Compound; Case; Method; Remark; Result
LiF (100); ligand transfer F* + SiI(CH3)3 → I* + SiF(CH3)3, which hands I to a top Li atom (originally bonded to 5 F), in-plane supercell area: 1.18 nm2; transition-state theory on HSE06-D3(BJ)//r2SCAN+rVV10; "r2SCAN+rVV10 missed its lab check on barriers; the products lie above the transition state"; "log10 of the rate constant of crossing the barrier in s⁻¹ (from the adsorbed state, 150 °C) -3.1; log10 of the rate constant of crossing the barrier in s⁻¹ (from the adsorbed state, 250 °C) -0.1; log10 of the rate constant of crossing the barrier in s⁻¹ (from the adsorbed state, 350 °C) 1.9"
α-cristobalite SiO2(101) with 4.9 single silanols per nm²; "reaction O-SiH3* + H2Se → O-SiH2(SeH)* + H2 (co-reactant's ligand exchange; following O-H* + SiH3(NiPr2) → O-SiH3* + HNiPr2; the grafted Si is bonded to one O of the surface), 1.63 nm² cell"; transition-state theory on r2SCAN+rVV10; this method missed its lab check on barriers; "log10 of the rate constant of crossing the barrier in s⁻¹ (from the adsorbed state, 300 °C) -3.5; log10 of the rate constant of crossing the barrier in s⁻¹ (from the adsorbed state, 400 °C) -1.4"
H-passivated Si(001)-2×1; "reaction Si(SiH3)4(g) + H* → Si(SiH3)3* + SiH4(g) (exchange with a surface group; the two bonds swap partners) at a surface Si atom, computational cell spanning 2.36 nm^2"; transition-state theory on HSE06-D3(BJ)//r2SCAN+rVV10; not checked against measurements; "log10 of the rate constant of crossing the barrier in s⁻¹ (from the adsorbed state, 400 °C) -6.7; log10 of the rate constant of crossing the barrier in s⁻¹ (from the adsorbed state, 600 °C) -2.4; log10 of the rate constant of crossing the barrier in s⁻¹ (from the adsorbed state, 800 °C) 0.4; log10 of the rate constant of crossing the barrier in s⁻¹ (from the adsorbed state, 1000 °C) 2.2"
fluorinated wurtzite ZnO(101̄0) with 11.9 F/nm²; ligand transfer F* + SiI(CH3)3 → I* + SiF(CH3)3, which hands I to a top Zn atom (originally bonded to 4 F and 1 O), in-plane supercell area: 1.34 nm2; transition-state theory on ωB97M-V//r2SCAN+rVV10; "r2SCAN+rVV10 missed its lab check on barriers; a higher saddle may lie on the way; the surface is metastable, as it has a lower form"; "log10 of the rate constant of crossing the barrier in s⁻¹ (from the adsorbed state, 150 °C) 8.1; log10 of the rate constant of crossing the barrier in s⁻¹ (from the adsorbed state, 250 °C) 9.0; log10 of the rate constant of crossing the barrier in s⁻¹ (from the adsorbed state, 350 °C) 9.6"
InN(0001̄) surface with hydrogen adatoms; "reaction AlCl3(g) + H* → AlCl2* + HCl(g) (exchange with a surface group; the molecule's Cl atom bonds to the surface group's H atom, and the rest of the molecule stays on the surface) at a surface N atom, θ_H = 0.75 ML, cell area 1.30 nm²"; transition-state theory on HSE06-D3(BJ)//r2SCAN+rVV10; "not checked against measurements; the products lie above the transition state"; "log10 of the rate constant of crossing the barrier in s⁻¹ (from the adsorbed state, 400 °C) -8.4; log10 of the rate constant of crossing the barrier in s⁻¹ (from the adsorbed state, 550 °C) -4.3; log10 of the rate constant of crossing the barrier in s⁻¹ (from the adsorbed state, 700 °C) -1.4"
bare Cu(111); "reaction F* + SiF3* → SiF4 (ligand's removal by a reducing agent's fragment; following SiF4 → SiF3* + F*; the grafted Si is bonded to two Cu of the surface), 0.88 nm² cell"; transition-state theory on RPBE//r2SCAN+rVV10; not checked against measurements; "log10 of the rate constant of crossing the barrier in s⁻¹ (100 °C) 8.0; log10 of the rate constant of crossing the barrier in s⁻¹ (200 °C) 8.9; log10 of the rate constant of crossing the barrier in s⁻¹ (300 °C) 9.5; log10 of the rate constant of crossing the barrier in s⁻¹ (400 °C) 9.9"
Ti(0001) at a terrace loading of 3.4 Cl/nm²; etch step *TiCl2 + *Cl → TiCl3(g) (the Ti is an adatom, and takes Cl from the terrace), in-plane supercell area: 1.19 nm2; transition-state theory on r2SCAN+rVV10; "not checked against measurements; r2SCAN+rVV10's magnetism here may be an artefact; the products lie above the transition state"; "log10 of the rate constant of crossing the barrier in s⁻¹ (from an intermediate, 25 °C) 0.1; log10 of the rate constant of crossing the barrier in s⁻¹ (from an intermediate, 250 °C) 5.7; log10 of the rate constant of crossing the barrier in s⁻¹ (from an intermediate, 600 °C) 8.7"
amorphous Ta₂O₅ with 4.7 OH/nm²; "reaction O-H* + O-HfCl3* → (O)2HfCl2* + HCl (later ligand exchange; following O-H* + HfCl4 → O-HfCl3* + HCl; the grafted Hf is bonded to two O and one OH of the surface), 1.27 nm² simulation cell"; transition-state theory on HSE06-D3(BJ)//r2SCAN+rVV10; "r2SCAN+rVV10 missed its lab check on barriers; may be largely strain; one patch of a glass that a learned potential made; the products lie above the transition state"; "log10 of the rate constant of crossing the barrier in s⁻¹ (100 °C) 0.9; log10 of the rate constant of crossing the barrier in s⁻¹ (200 °C) 3.5; log10 of the rate constant of crossing the barrier in s⁻¹ (300 °C) 5.1; log10 of the rate constant of crossing the barrier in s⁻¹ (400 °C) 6.3"